Calculated properties

an N vacancy near the interface of a Si3N4 layer on the polar faces of Al0.25Ga0.75N (interface 2, Al0.25Ga0.75N (000-1) (N face)/amorphous Si3N4, d = 1.4 Å into the Si3N4, site bonded to 3 Si atoms) was studied in HISS (remark: one site in one model; a metastable level in HSE06; not converged with the cell's size; the same calculation in HSE06 missed its lab check), where its Et − Ev (0/-1), Al0.25Ga0.75N equals 2.82 eV.

HI adsorbed on the hydroxylated monoclinic HfO2 (-111) surface (2.3 terminal OH/nm² and 2.3 bridging OH/nm²) (coverage 0.76 per nm², reacted: split into I (on Hf) and H (on O), 1 I-H bond opened) was studied in r²SCAN+rVV10 (remark: not checked against measurements; other products may be lower), where its E_ads for reactive adsorption from the gas phase (negative if exothermic) equals -1.68 eV.

Within LAK on r²SCAN geometries, an O atom (bonded to 2 In and 1 Ga at 1.80 to 2.09 Å) in amorphous In-Ga-O with In:Ga = 1:2 (defect-free quenched configuration #2) (remark: such values missed their lab check; a learned potential made the glass; the sign means little, as η is near 1) is found to have a NQCC C_Q for ¹⁷O of -4.24 MHz.

An O atom (bonded to 2 In and 1 Ga; 2.88 Å from the defect) at an O vacancy holding one H (charge +1; as H on metal; the missing O was bonded to 1 In and 3 Zn; nearest metals Zn at 1.8 Å, Zn at 2.0 Å, In at 2.2 Å, Zn at 2.6 Å and Ga at 3.3 Å) in InGaZnO4 in the amorphous phase was studied in r²SCAN (remark: not checked against measurements; a learned potential made the glass; without the cell's charged background, about 0.2 eV higher per unit of positive charge; with the core hole its sign may differ), where its initial-state oxygen 1s core-electron binding energy minus its mean value in the film without defects equals -0.39 eV and its change in the atom's initial-state O 1s binding energy on introducing the defect equals 0.17 eV.

Within ωB97M-V//PBE0-D3(BJ), the gas-phase reaction SiH2Br2 + HF → SiH2FBr + HBr is found to have an enthalpy change of the reaction at 298 K of -47.2 kJ mol⁻¹, a Gibbs free energy of reaction at 298 K and 1 bar of -49 kJ mol⁻¹, a Gibbs free energy of reaction at 500 K and 1 bar of -51 kJ mol⁻¹ and a Gibbs free energy of reaction at 700 K and 1 bar of -52 kJ mol⁻¹.

Within r²SCAN+rVV10, scandium-doped Hf0.5Zr0.5O2 in the polar Pca2_1 phase, Sc on 12.5% of cation sites with compensating V_O on 3.12% of O sites ((001) film, in-plane biaxial strain 0%, a single quasi-random Hf14Zr14Sc4O62 configuration) (remark: not checked against measurements) is found to have a one third of the trace of the static dielectric tensor at fixed strain of 27.3, a static dielectric constant perpendicular to the film plane at constant strain of 37.3, an average high-frequency dielectric constant ε∞ of 4.80, an ε11^S (static, a = long axis) of 20.1, a clamped static relative permittivity along b of 24.7 and a clamped static relative permittivity along the polar axis c of 37.3.

the surface reaction WF6(ads) + Si(ads) → WF5(ads) + SiF(ads) on W(110) was studied in harmonic transition-state theory on rev-vdW-DF2 (remark: this method missed its lab check on barriers; an adsorbed state has a lower form, perhaps behind a barrier), where its log10 of the forward rate coefficient in s⁻¹ per surface site at 200 °C, for unit coverages of the reactants equals 5.5, its log10 of the forward rate coefficient in s⁻¹ per surface site at 300 °C, for unit coverages of the reactants equals 6.9 and its log10 of the forward rate coefficient in s⁻¹ per surface site at 400 °C, for unit coverages of the reactants equals 7.8.

Ru (ruthenium) (P63/mmc, #194) ([0001] tensile test at a constant confining pressure of 8 GPa, other stresses relaxed, stress and strain measured from the hydrostatically compressed state) was studied in GGA-PBEsol (remark: past the first instability in r2SCAN), where its true tensile stress σ at ε = 25% equals 59.8 GPa and its true tensile stress σ at ε = 27.5% equals 59.2 GPa.